DFT results

Formula, Case, Functional, Result
"chlorine-modified monoclinic HfO₂(1̄11) (formerly bare, O substituted by 2 Cl, 3.1 per nm²)", "recoil ejection of HfCl from the surface, Hf at z_top − 2.33 Å (z_top = highest atom), HfCl kicked as one unit along the outward normal with its shared ligands, bonded to the surface via 4 Hf-O, 1 Hf-Cl and 1 Cl-Hf, A = 1.31 nm², T = 0 K, 25.31 eV recoil, single trajectory, fragment = kicked atoms + ligands that went with them − any that came off", r²SCAN molecular dynamics, normal kinetic energy of the departing fragment at 10.63 fs 23.49 eV; normal kinetic energy of the departing fragment at 22.72 fs 19.98 eV; normal kinetic energy of the departing fragment at 35.86 fs 16.49 eV; normal kinetic energy of the departing fragment at 49.74 fs 13.19 eV; normal kinetic energy of the departing fragment at 64.61 fs 10.08 eV; normal kinetic energy of the departing fragment at 81.33 fs 7.90 eV
"(111) surface of aluminum, initially bare, with 3.6 chlorine atoms added per square nanometer", "recoil ejection of Cl from the surface, kick along the outward normal to the Cl atom, which has 1 Cl-Al bond to the surface and is outermost, 0.83 nm² cell at 0 K, one trajectory after a recoil of 4.139 eV, the departing fragment being the kicked atoms with any ligands that hung on them, less any that have broken away", r²SCAN molecular dynamics, normal kinetic energy of the departing fragment at 12.92 fs 3.26 eV; normal kinetic energy of the departing fragment at 24.31 fs 2.23 eV; normal kinetic energy of the departing fragment at 41.51 fs 1.03 eV; normal kinetic energy of the departing fragment at 88.75 fs 0.19 eV; normal kinetic energy of the departing fragment at 120.57 fs 0.28 eV